{"formula": "Ta", "sg": "Im-3m", "case": "free-standing 1.33 nm diameter [110] nanowire, temperature 300 K, axial current flow, 36 atoms in the 1D unit cell", "xc": "RPBE on rescaled r2SCAN geometries", "remark": "not checked against measurements; functionals differ widely on its moments; the k-mesh may miscount a channel", "ballistic conductance at E − E_F = -0.2 eV [G₀]": 11.9, "ballistic conductance at E − E_F = -0.1 eV [G₀]": 9.90, "ballistic conductance at E − E_F = +0.1 eV [G₀]": 11.6, "ballistic conductance at E − E_F = +0.2 eV [G₀]": 11.4}
{"formula": "amorphous In-Ga-Zn oxide (In:Ga:Zn = 4:2:3)", "case": "O atom (of those within 4 Å) whose 1s level changes most at an O vacancy (charge +2)", "xc": "r2SCAN ΔSCF", "remark": "not checked against measurements; a learned potential made the glass; some sites aren't minima in HSE06; some sites include a lasting rearrangement of the glass", "O 1s binding energy shift scatter (1σ, 21 sites) [eV]": 0.57}
{"formula": "gaseous TaOF", "case": "name: fluorooxotantalum", "xc": "binary-encounter-Bethe (BEB) theory on Hartree-Fock orbitals with an ωB97M-V threshold", "remark": "not checked against measurements; Hartree-Fock's electronic state may differ from DFT's; spin-contaminated", "10 eV total electron ionisation (EI) cross-section [Å²]": 0.399, "12 eV total electron ionisation (EI) cross-section [Å²]": 0.860, "15 eV total electron ionisation (EI) cross-section [Å²]": 1.54, "20 eV total electron ionisation (EI) cross-section [Å²]": 2.85, "30 eV total electron ionisation (EI) cross-section [Å²]": 4.77, "50 eV total electron ionisation (EI) cross-section [Å²]": 6.32}
{"formula": "dehydrated amorphous SiO2 with strained, exposed Si sites and 1.4 free OH/nm²", "case": "C atom (bonded to 2 H, C and Si) of intact adsorbed Si(nPr)(OMe)3, adsorbed at an areal density of 0.69/nm²", "xc": "HSE06 ΔSCF on r2SCAN+rVV10 geometries", "remark": "not checked against measurements; one small patch, and a learned potential made the glass; the surface is metastable, as it has a lower form", "core-level C 1s binding-energy shift (relative to C bonded to 2 H, C and Si in gaseous Si(nPr)(OMe)3) [eV]": 0.94}
{"formula": "N atom at an interstitial site inside a suspended 2H-MoTe2 monolayer", "xc": "r2SCAN+rVV10", "remark": "the same atoms are lower as another defect; such values missed their lab check", "transition level ε(+/0) measured from the VBM [eV]": 0.12, "transition level ε(+/0) measured down from the CBM [eV]": 1.06, "absolute (+1/0) transition level (vacuum level = 0) [eV]": -4.96, "transition level ε(0/-) measured from the VBM [eV]": 1.43, "transition level ε(0/-) measured down from the CBM [eV]": -0.25, "absolute (0/-1) transition level (vacuum level = 0) [eV]": -3.65}
{"formula": "NF3 adsorption on Si(100)-2×1 with a single H on each atom of every dimer", "case": "intact molecule, surface coverage 0.85 nm^-2", "xc": "r2SCAN+rVV10", "remark": "at best metastable, as a reacted form is lower in r2SCAN+rVV10", "minimum non-bonding separation of adsorbate F from surface Si [Å]": 3.44, "largest change in F–N bond distance upon adsorption [Å]": 0.010}
{"formula": "gas-phase reaction RuF5 + SiH4 → RuHF4 + SiH3F", "xc": "CCSD(T)//PBE0-D3(BJ)", "remark": "not checked against measurements", "ΔH(298 K) of reaction [kJ mol⁻¹]": -223.0}
{"formula": "low-density amorphous structure of InGaZnO4 at 5.24 grams per cubic centimetre", "case": "O atom (bonded to 3 In and 1 Zn; 3.51 Å from the defect) at an O vacancy holding one H (charge -1; as H on metal; the missing O was bonded to 2 In and 1 Ga; nearest metals In at 1.6 Å, In at 2.0 Å, In at 2.9 Å, In at 3.5 Å and Ga at 3.5 Å)", "xc": "HSE06 on r2SCAN geometries", "remark": "such values missed their lab check; a learned potential made the glass; metals trap two of the electrons, and in HSE06 such forms are almost never as stable as charge +1", "¹⁷O quadrupolar coupling constant C_Q [MHz]": 2.10}
{"formula": "oxygen vacancy in 3:2:1 amorphous In-Ga-Zn oxide (In:Ga:Zn cation ratio)", "case": "sample #4 (174 atoms), Fermi level at the CBM, relative to ½O2", "xc": "HSE06 hybrid DFT", "remark": "a learned potential made the glass; not checked against measurements", "defect formation energy at the lowest-energy site, q = +2 [eV]": 1.61, "defect formation energy at the lowest-energy site, q = 0 [eV]": 2.54}
{"formula": "gaseous AlBr2I", "case": "name: dibromoiodoaluminium", "xc": "ωB97M-V//ωB97X-D3(BJ)", "remark": "not checked against measurements", "E(neutral) − E(anion) with both at the neutral equilibrium geometry [eV]": 0.30, "EA_adiab [eV]": 1.54, "vertical detachment energy of the anion [eV]": 2.60}
{"formula": "TiO2 rutile with mixed substitutional and interstitial Mg doping (1 Ti-site Mg and 1 Mg_i per 8 f.u.)", "case": "most stable ordering identified (P1), optimized at zero stress, undistorted rutile axes labeled so that a ≤ b", "xc": "DFT (PBEsol)", "remark": "not checked against measurements", "a-axis lattice constant [Å]": 4.967, "length of lattice vector b [Å]": 5.073, "cell length c [Å]": 2.871, "formula-unit volume [Å³]": 35.74, "max(abs(α − 90°), abs(β − 90°), abs(γ − 90°)) [°]": 8.8}
{"formula": "gaseous GeH3(SH)", "case": "name: (sulfanyl)germane", "xc": "ωB97X-D3(BJ)", "net atomic charge of germanium in the Hirshfeld scheme [e]": 0.27, "partial charge (Hirshfeld) per terminal H on the central Ge [e]": -0.06, "Hirshfeld (stockholder) charge of the sulphanyl (SH) ligand [e]": -0.11}
{"formula": "gaseous W(O)Me⁺", "case": "triplet, cation of: methyloxotungsten", "xc": "ωB97M-V//ωB97X-D3(BJ)", "remark": "the singlet is spin-contaminated, so the true gap is probably about twice this", "electronic energy of the singlet state with respect to the triplet state [eV]": 0.29}
{"formula": "gas-phase dissociative electron attachment e⁻ + Ru(acac)3 → Ru(acac)2 + acac⁻", "case": "acac: acetylacetonato", "xc": "B2GP-PLYP-D3(BJ)//ωB97X-D3(BJ)", "remark": "not checked against measurements", "thermochemical threshold at 0 K [eV]": 0.52}
{"formula": "regular Si-Si bond with added 2 F near the interface of SiO2 on Si(001) (model 2)", "case": "1.9 Å on the silicon side of interface no. 1", "xc": "TASK", "remark": "one site in one model; one charge is only metastable; the defect moves or rebonds away from this site; the same calculation in HSE06 missed its lab check", "trap energy E_T − E_V for the +1/0 transition, referenced to the Si valence band [eV]": -3.71}
{"formula": "neutral Cl atom interacting with a neutral Tc atom in vacuum", "case": "state: lowest found, energy reference: free atoms", "xc": "scalar-relativistic PBE0", "remark": "not checked against measurements", "interaction potential at an internuclear distance of 0.25 Å [eV]": 7898.1, "interaction potential at an internuclear distance of 0.3 Å [eV]": 5211.2, "interaction potential at an internuclear distance of 0.35 Å [eV]": 3631.9, "interaction potential at an internuclear distance of 0.4 Å [eV]": 2544.0, "interaction potential at an internuclear distance of 0.45 Å [eV]": 1813.0, "interaction potential at an internuclear distance of 0.5 Å [eV]": 1331.1}
{"formula": "gas-phase dissociative ionization e⁻ + CH2tBu → tBu⁺ + CH2 + 2 e⁻", "case": "parent molecule: neopentyl radical", "xc": "PBE0-D3(BJ)//ωB97X-D3(BJ)", "remark": "not checked against measurements", "thermochemical threshold at 0 K [eV]": 10.65}
{"formula": "bixbyite In2O3", "sg": "Ia-3", "case": "Ag on In's site, charge 0, on the In site with 6 O at 2.13 to 2.23 Å", "xc": "r2SCAN meta-GGA", "remark": "such values missed their lab check", "initial-state chemical shift of the O 1s binding energy with respect to the defect-free host, averaged over 2 atoms located 2.0 Å from the center of the defect [eV]": 0.76, "initial-state chemical shift of the O 1s binding energy with respect to the defect-free host, averaged over 2 atoms located 2.1 Å from the center of the defect [eV]": 0.57, "initial-state chemical shift of the O 1s binding energy with respect to the defect-free host, averaged over 2 atoms located 2.5 Å from the center of the defect [eV]": -0.68}
{"formula": "the gas-phase dissociation Hf(MeCp)Me → HfMe + MeCp", "xc": "PBE0-D3(BJ)//ωB97X-D3(BJ)", "remark": "not checked against measurements", "energy required to break the bond at T = 0 K [eV]": 4.31}
{"formula": "Al", "sg": "Fm-3m", "case": "free-standing 3.91 nm thick (111) film, thickness 17 ML, temperature 300 K, current direction [1-21]", "xc": "RPBE on rescaled r2SCAN geometries", "remark": "not checked against measurements", "ballistic Landauer conductance per width [G₀/nm]": 62.5, "specific ballistic conductance G_b/A [×10¹⁵ S/m²]": 1.21, "Sharvin conductance per unit area relative to the bulk value": 0.819, "CRTA conductivity divided by the bulk value at identical τ": 0.672}
{"formula": "amorphous Al2O3 surface model (OH coverage = 7.2 nm⁻²)", "case": "gain peak (mostly the umbrella of CH3 bonded to Si) in the infrared difference spectrum (after less before, reacting groups only, field normal to the surface, 20 cm-1 line width) of the step O-H* + SiMe3(NMe2) → O-SiMe3* + HNMe2, slab model with a cell area of 1.1 nm²", "xc": "r2SCAN+rVV10", "remark": "such values missed their lab check in r2SCAN+rVV10; one small patch, and a learned potential made the glass; the product may have lower forms", "vibrational frequency in the harmonic approximation [cm⁻¹]": 1263}
{"formula": "AlN", "case": "chromium at an interstitial site, in the lowest-energy configuration along its migration path", "xc": "DFT (PBEsol)", "remark": "not checked against measurements", "V_rel (q = 0) [Å³]": 7.4}
{"formula": "CH2CH* + O* → C2H2* + OH* on Ir(111)", "xc": "rev-vdW-DF2", "remark": "not checked against measurements", "reaction energy relative to isolated adsorbed species, without coadsorbate interactions [eV]": -0.09}
{"formula": "(2×2)-O/Ru(0001) (0.25 ML, hcp hollow)", "case": "C atom (in CH3; bonded to 3 H, and to Ru of the surface) of reacted HfCp2Me2 (split into C11H13Hf (on O) and CH3 (on Ru)), adsorbed at an areal density of 0.99/nm²", "xc": "r2SCAN ΔSCF on r2SCAN+rVV10 geometries", "remark": "its lab check passed, but had no case like this; other products may be lower", "C 1s core-level binding energy relative to E_F (calibrated against one experimental peak) [eV]": 282.59}